{"formula": "As_Si at the a-Ti0.50Si0.50/Si contact (plane 3, site 4, 4 Si neighbours, sample 14)", "xc": "r²SCAN (VASP, relaxed)", "E_seg (bulk → site) [eV]": -0.8, "change in electron barrier height (ΔΦB,n) [eV]": -0.0736, "volume change on adding the dopant [Å3]": 4.54}
{"formula": "B for Si in plane 3 (site 2, with 4 Si as neighbours) at a contact of amorphous Ti0.50Si0.50 on Si, sample 22", "xc": "r²SCAN (VASP, relaxed)", "E_seg (bulk → site) [eV]": -0.377, "change in electron barrier height (ΔΦB,n) [eV]": 0.624, "volume change on adding the dopant [Å3]": -10.3}
{"formula": "In_Si at the a-Ti0.50Si0.50/Si contact (plane 3, site 3, 4 Si neighbours, sample 3)", "xc": "PET-MAD (a learned potential, unrelaxed)", "E_seg (bulk → site) [eV]": -0.315}
{"formula": "gallium replacing silicon at site 11, surrounded by 6 Ti, 1 Ge and 2 Si, in an amorphous Ti0.50(Si,Ge)0.50 film contacting Si0.5Ge0.5 (sample 4)", "xc": "PET-MAD (a learned potential, unrelaxed)", "E_seg (bulk → site) [eV]": 0.412}
{"formula": "boron replacing silicon at site 6, surrounded by 6 Ti, 1 Ge and 1 Si, in an amorphous Ti0.33(Si,Ge)0.67 film contacting Si0.5Ge0.5 (sample 2)", "xc": "PET-MAD (a learned potential, unrelaxed)", "E_seg (bulk → site) [eV]": -0.154}
{"formula": "Sb_Si at the a-Ti0.50Si0.50/Si contact (plane 4, site 1, 4 Si neighbours, sample 14)", "xc": "r²SCAN (VASP, relaxed, spin orbit: False)", "E_seg (bulk → site) [eV]": -0.338, "change in electron barrier height (ΔΦB,n) [eV]": -0.437, "volume change on adding the dopant [Å3]": 9.13}
{"formula": "amorphous Ti0.62(Si,Ge)0.38 contact on Si0.5Ge0.5 (sample 1) with the Ge atom at site 2 of layer 1 (coordinated to 1 Ti, 2 Ge and 2 Si) replaced by Sb", "xc": "PET-MAD (a learned potential, unrelaxed)", "E_seg (bulk → site) [eV]": -0.726}